Computed values

NH2NH adsorbed on the Ir(211) surface with 1.6 preadsorbed Cp ligands per nm², surface cell area 1.82 nm² / r2SCAN+rVV10//rev-vdW-DF2 (remark: the same calculation in rev-vdW-DF2 missed its lab check on clean surfaces; the clean surface's cell may differ in width) / change in adsorption energy relative to the clean surface (positive = weaker binding): 0.29 eV
the reaction CH3OH* → CH3* + OH* on Rh(111) precovered with 1.9 (Cp) per nm², 1.57 nm² cell / rev-vdW-DF2 (remark: this method missed its lab check on clean surfaces' barriers; a lower path, on which other bonds change too, may exist) / activation barrier relative to the adsorbed reactant: 1.98 eV / reverse Ea relative to isolated adsorbed products: 2.17 eV / transition-state level on the energy profile, with the gas-phase reactant as zero: 1.44 eV
amorphous 3:2:1 indium-gallium-zinc oxide, Ga atom (bonded to 5 O; 3.67 Å from the defect) at an O vacancy (charge 0; the missing O was bonded to 2 In, 1 Ga and 1 Zn; nearest metals Zn at 1.5 Å, Ga at 1.7 Å, In at 2.2 Å, In at 2.7 Å and In at 3.2 Å) / HSE06 on r2SCAN geometries (remark: such values missed their lab check; a learned potential made the glass) / C_Q(⁷¹Ga): 25.4 MHz
hexagonal TaN (P-62m), In_Ta, most stable of the symmetry-inequivalent sites, chemical-potential limits from the pure elements or the onset of spontaneous vacancies, other compounds neglected / RPBE on r2SCAN geometries (remark: not checked against measurements; may not be converged with the cell's size) / In impurity formation energy in the Ta-rich limit, referenced to bulk In: 3.96 eV / In impurity formation energy in the N-rich limit, referenced to bulk In: 1.99 eV
oxygen vacancy with an added nitrogen atom near the interface of orthorhombic Hf0.5Zr0.5O2(100) deposited on amorphous SiO2, orthorhombic Hf0.5Zr0.5O2 side, distance to interface 1 = 0.7 Å / hybrid DFT (HSE06) (remark: one site in one model; the defect moves or rebonds away from this site; includes a wider rearrangement of the stack; its depth differs with its charge; this method missed its lab check) / Et − EV (+5/+4, o-Hf0.5Zr0.5O2): 1.78 eV
amorphous 1:4:1 indium-gallium-zinc oxide, O atom (bonded to 1 In, 1 Ga and 1 Zn at 1.84 to 2.00 Å), quenched sample no. 6, free of defects / LAK on r2SCAN geometries (remark: such values missed their lab check; a learned potential made the glass) / ¹⁷O quadrupole coupling C_Q (eQV_zz/h): 4.98 MHz
W(100) without adsorbates, one impact of a neutral 25 eV He atom, normal incidence, impact parameters 0.90 Å to top-layer W and 1.31 Å to W at depth 1.5 Å, slab at 0 K, depth measured from the topmost host atom, positive inward / r2SCAN molecular dynamics (remark: one trajectory, not a mean) / distance from the projectile to the nearest atom at 12.7 fs: 1.37 Å / distance from the projectile to the nearest atom at 15.1 fs: 1.42 Å / distance from the projectile to the nearest atom at 40.7 fs: 1.06 Å / distance from the projectile to the nearest atom at 47.9 fs: 1.50 Å / distance from the projectile to the nearest atom at 96.4 fs: 1.62 Å / distance from the projectile to the nearest atom at 191.6 fs: 1.73 Å
SiH3Cl* → SiH3* + Cl* on I-precovered, Si-terminated TaSi2(10-12) (6.5 I/nm²), surface cell area 1.53 nm² / r2SCAN+rVV10//rev-vdW-DF2 (remark: the same calculation in rev-vdW-DF2 missed its lab check on clean surfaces' barriers; the barrier may be far too high, as the path may not begin at the reactant's lowest pose; the surface itself rearranges; the search may have missed a lower arrangement of the layer; it binds differently on the clean surface) / TS energy shift, covered minus clean surface, gas-referenced: 2.33 eV
single tungsten adatom on Ru(0001) whose surface layer is a quarter Ag / r2SCAN+rVV10 (remark: not checked against measurements; the program warned about an electronic state; the slab's magnetism may be an artefact; the added element's arrangement is assumed) / exchange-mechanism migration barrier of the adatom at the surface: 2.299 eV
cubic SrTiO3 (Pm-3m) doped with F on 4.17% of the O sites (2.1×10²¹ cm⁻³), periodically repeated neutral dopants, lattice constants fixed at the undoped r2SCAN values, no SOC / TASK on r2SCAN geometries (remark: not checked against measurements; forms that distort the whole host were lower) / height of the Fermi level above the conduction band bottom: 0.192 eV
Cl-terminated Ge(001)-(2×1) except at the reaction site, reaction C2H2(g) → C2H2* (addition to dangling bonds; one C atom bonds to each site) at the two atoms of one dimer (bare Ge and bare Ge), 2.56 nm² surface cell / transition-state theory on r2SCAN+rVV10 (remark: this method missed its lab check on barriers) / log10 of the rate constant in s⁻¹ from the adsorbed state at 300 °C: 10.1 / log10 of the rate constant in s⁻¹ from the adsorbed state at 400 °C: 10.4 / log10 of the rate constant in s⁻¹ from the adsorbed state at 500 °C: 10.6
the second transition state in the aqueous cleavage of the Si-N bond of Si(NH2)2F-N(SiH3)2 (a cluster model of silicon nitride) by HO2⁻ (keeping its O-O bond), 3 further explicit waters, etchant at 1 mol/L, associative path; at this point: H transfer / B3LYP-D4/C-PCM / Si–N(leaving group) distance: 1.764 Å / imaginary frequency (absolute value): 830 cm-1
tetragonal GeO2, V_O-Ga_Ge complex, charge 0, spin 1/2, about Cs symmetry, nucleus: Ga with 5 O at 1.86 to 1.95 Å, part of the defect, 2.95 Å from the atom with the most spin / PBEsol on HSE06 geometries (remark: this charge is never the stable one; the isotropic part lacks core polarization) / ⁶⁹Ga isotropic hyperfine coupling: 195 MHz / anisotropic part (A∥ − a_iso)/2 of the ⁶⁹Ga hyperfine interaction: 9.04 MHz
wurtzite ZnO, Mg_Zn-Cu_Zn complex, charge 0, spin 1/2, about C1 symmetry, nucleus: O with 1 Cu at 1.89 Å and 3 Zn at 1.99 Å, 1.89 Å from the atom with the most spin / r2SCAN on HSE06 geometries / eQV_zz/h at the ¹⁷O nucleus: -2.42 MHz / atomic spin population (Voronoi partitioning): 0.132 electrons
4H-SiC(0001) surface with one OH bonded to each topmost Si atom, F atom (in F5W; bonded to W; accepting an H bond from O; one of 4 alike) of the adsorbed product of the step O-H* + WF6 → O-WF5* + HF, at a coverage of 1.02/nm² / r2SCAN ΔSCF on r2SCAN+rVV10 geometries (remark: not checked against measurements; an idealized termination; the product may have lower forms) / initial-state term of ΔEB(F 1s) relative to F attached to W in WF6 gas: -1.12 eV
Rh2Si (Pnma), Co2Si-type structure, axes b < a < c, in shear on (101) along [010], other stresses relaxed / DFT (r2SCAN) (remark: not checked against measurements) / engineering shear strain γm corresponding to the stress maximum: 12.2 %
amorphous 5:1:6 indium-gallium-zinc oxide, O atom (neighbours Zn at 1.98 Å (which has 3 O), Zn at 1.99 Å (4 O), Zn at 2.02 Å (4 O), In at 2.30 Å (6 O); 2.33 Å from the defect) at an O vacancy holding one H (charge +1; as H on metal; the missing O was bonded to 4 Zn; nearest metals Zn at 1.9 Å, Zn at 1.9 Å, Zn at 1.9 Å, Zn at 2.2 Å and Ga at 3.4 Å) / DFT (r2SCAN) (remark: such values missed their lab check; a learned potential made the glass) / ¹⁷O quadrupole coupling C_Q (eQV_zz/h): -2.29 MHz / asymmetry parameter η of the electric field gradient tensor: 0.58
gaseous WCl3, name: tungsten trichloride / G0W0@ωB97X-D3(BJ)//ωB97X-D3(BJ) (remark: not checked against measurements) / EB of occupied level 1 (numbered from the HOMO, degenerate levels grouped): 8.6 eV / EB of occupied level 2 (numbered from the HOMO, degenerate levels grouped): 9.6 eV / EB of occupied level 3 (numbered from the HOMO, degenerate levels grouped): 12.1 eV / EB of occupied level 4 (numbered from the HOMO, degenerate levels grouped): 12.5 eV / EB of occupied level 5 (numbered from the HOMO, degenerate levels grouped): 12.7 eV / EB of occupied level 6 (numbered from the HOMO, degenerate levels grouped): 13.2 eV
water-solvated [Te(HO2)(OH)3(H2O)] complex, square pyramidal, singlet, ligand bound by 1 O, protonated at O; ligand, in any protonation state: peroxide / B3LYP-D4/C-PCM with 12 explicit outer waters / mean length of the bonds between Te and ligand O: 2.213 Å / d_avg(Te–OH): 1.997 Å / mean Te–O(H2O) bond length: 2.704 Å / count of donated hydrogen bonds to outer-sphere water: 6 / hydrogen-bond number NHB (donor: outer waters, acceptor: solute): 4
pseudomorphic Al0.25Ga0.75N/GaN(0001), Ga atom (bonded to 3 N at 1.95 to 2.00 Å; 1.9 Å from the defect's centre; 3.5 Å into the GaN from the interface at the Ga face (0001) of GaN) at an N vacancy (charge 0; spin moment 1 μB; 4.2 Å into the GaN from the interface at the Ga face (0001) of GaN) in a stack / PBEsol ΔSCF on HSE06 geometries (remark: atoms' shifts narrowly missed their lab check; one small model of the interface; the alloy is an ordered stand-in; the mean of any spin-split line) / Ga 2p binding energy shift referenced to the average in the interior of defect-free GaN: -0.20 eV
pristine Cu2O(111), F atom (bonded to Cu of the surface; one of 2 alike) of reacted NF3 (split into NO (with O from the slab, with no bond to the surface) and 3 × F (on Cu)), at a coverage of 0.81/nm² / r2SCAN ΔSCF on r2SCAN+rVV10 geometries (remark: not checked against measurements; another termination may be more stable; the surface is metastable, as it has a lower form; includes a rearrangement of the slab; other products may be lower) / initial-state term of ΔEB(F 1s) relative to F attached to N in NF3 gas: -3.78 eV
ferroelectric orthorhombic HfO2, N_O-C_O complex, defect charge +3, O site with CN = 3, C1 point symmetry / DFT (r2SCAN) (remark: the structure may be metastable in r2SCAN) / C-N bond distance at the defect site: 1.274 Å / net integrated spin magnetization: 0 μ_B
amorphous InGaZnO4 (cooled at 270 K/ps), Zn atom (neighbours O at 1.86, 1.95 and 2.10 Å; H at 1.69 Å; nearest metal Zn at 2.70 Å; 1.69 Å from the defect) at an O vacancy holding one H (charge 0; as H on metal; the missing O was bonded to 1 In and 3 Zn; nearest metals Zn at 1.9 Å, Zn at 2.1 Å, Zn at 2.3 Å, In at 2.5 Å and Ga at 3.7 Å) / DFT (r2SCAN) (remark: not checked against measurements; a learned potential made the glass; the structure isn't a minimum in HSE06; the isotropic part lacks core polarization; this form is never the stable one in HSE06) / ⁶⁷Zn isotropic hf coupling: 15.5 MHz / smallest-magnitude principal value of the ⁶⁷Zn hyperfine tensor: 14.3 MHz / ⁶⁷Zn HFC tensor principal value of intermediate magnitude: 14.6 MHz / ⁶⁷Zn hyperfine coupling Azz (largest-magnitude principal value): 17.6 MHz
β-Ga2O3 (C2/m), vanadium (V, which isn't a vacancy) on Ga's site, charge +1, spin 1/2, on the Ga site with 6 O at a mean 2.00 Å, about Cs symmetry, nucleus: Ga with 4 O at 1.82 to 1.89 Å, 3.34 Å from the atom with the most spin, mean of 2 alike / r2SCAN on HSE06 geometries (remark: the isotropic part lacks core polarization; in a test radical the isotropic part was over 25% off the all-electron value) / ⁶⁹Ga isotropic hyperfine coupling: 7.57 MHz / anisotropic part (A∥ − a_iso)/2 of the ⁶⁹Ga hyperfine interaction: 0.40 MHz